Within EAM (force field), the (110) face of orthorhombic MoTi$_{3}$ (Imma, orthorhombic) (6.8 Å thin film) (remark: doubtful) is found to have a surface energy σ of 1.52 J/m².
A neutral aluminum monovacancy (VAl) (site 4 of 4) in rhombohedral Al$_{6}$As$_{5}$Sb (R3, rhombohedral) (48-atom simulation cell, with respect to the elemental phases) was studied in r2SCAN meta-GGA, where its formation energy E$_{f}$ equals 4.66 eV.